N2O* on Ru(0001) bearing 1.9 pre-adsorbed 1,3-cyclohexadiene (chd) molecules per nm², 1.59 nm² cell, chd: 1,3-cyclohexadiene / optB88-vdW//rev-vdW-DF2 (remark: the same calculation in rev-vdW-DF2 missed its lab check on clean surfaces) / adsorption energy (negative if bound) -1.53 eV
aqueous-phase Ge-O bond scission by HF in the SiGe oxide model cluster Ge(OH)3-OSiH3, etchant 1 mol dm⁻³, 1 additional explicit solvent water, associative mechanism / PBE0-D3(BJ)/SMD//B3LYP-D4 (remark: this method missed its lab check) / Gibbs energy of the reactant complex relative to the separated reactants (25 °C) 19.2 kJ/mol / Gibbs energy of the first transition state relative to the separated reactants (Ge-F forms and 2 H transfers, 25 °C) 48.4 kJ/mol / Gibbs energy of the second transition state relative to the separated reactants (2 H transfers, 25 °C) 42.5 kJ/mol / Gibbs energy of the second intermediate relative to the separated reactants (adduct, 25 °C) 25.5 kJ/mol / Gibbs energy of the third transition state relative to the separated reactants (Ge-O breaks, 25 °C) 29.9 kJ/mol / Gibbs energy of the product complex relative to the separated reactants (25 °C) 16.9 kJ/mol